Simulation summary

Calculations on a nitrogen–tantalum defect pair (N(i)–Ta(Hf)) in monoclinic hafnium(IV) oxide (charge +1, spin 1/2, about C1 symmetry, nucleus: Ta with 7 O at 2.00 to 2.27 Å and 1 N at 2.10 Å, part of the defect, 2.1 Å from the atom with the most spin) with DD-PBE0 on HSE06 geometries (remark: this charge is never the stable one) yield a local spin population from Voronoi analysis of -0.018 electrons.

Calculations on C on Si's site next to vanadium (V, which isn't a vacancy) on Si's site in 4H-SiC (P63mc) (4H polytype, charge 0, spin 1/2, on the quasi-cubic site of Si and the quasi-cubic site of Si, about C1 symmetry, nucleus: Si with 4 C at 1.87 to 1.89 Å, 3.15 Å from the atom with the most spin) with DD-PBE0 on HSE06 geometries yield a local spin population from Voronoi analysis of 0.009 electrons.